First-principles data

Si(111), with one H on each top Si atom, etch step (*Si)3SiI + HI(g) → (*Si)2SiI2 + *SiH (HI breaking the Si-Si back bond), 1.15 nm² cell
functional: HSE06-D3(BJ)//r2SCAN+rVV10
remark: not checked against measurements
adsorption energy of the pre-reaction complex (negative if exothermic): -0.31 eV
reaction energy from separated reactants to product: 0.59 eV

α-cristobalite SiO2(101) with 4.9 single silanols per nm², reaction O-H* + AlMe2Cl → O-AlMe2* + HCl (first ligand exchange), 1.63 nm² cell
functional: r2SCAN+rVV10
remark: not checked against measurements
energy of adsorption of the unreacted species (exothermic taken as negative): -1.47 eV
overall reaction energy ΔE (isolated reactants → isolated products): -0.79 eV
reaction energy ΔE$_{r}$ before product desorption, referenced to the separated reactants: -1.26 eV
desorption energy E$_{des}$ of the gaseous product: 0.47 eV

amorphous Si$_{3}$N$_{4}$ with NH$_{2}$ and NH surface densities of 4.3 and 4.3 nm⁻², etch step (*N)2(*NH)Si(NH2) + HF(g) → (*N)(*NH)SiF(NH2) + *NH (HF breaking the Si-N back bond (to *N)), four-coordinate Si site, Si-N = 1.71/1.71/1.81/1.85 Å in the initial state, 1.85 Å bond dissociates, 1.16 nm² periodic cell
functional: RPBE//r2SCAN+rVV10
remark: not checked against measurements; one patch of a glass that a learned potential made; one site of one small amorphous model; the surface is metastable, as it has a lower form
adsorption energy of the pre-reaction complex (negative if exothermic): -0.55 eV

hydrogen-passivated Ge(100)-2×1 surface with one hydrogen atom on each dimer atom, etch step (*Ge)2(*GeH)GeF + HF(g) → (*Ge)2GeF2 + *GeH2 (HF breaking the Ge-Ge dimer bond), in-plane cell area of 1.28 nm²
functional: rev-vdW-DF2//r2SCAN+rVV10
remark: not checked against measurements
adsorption energy of the pre-reaction complex (negative if exothermic): -0.52 eV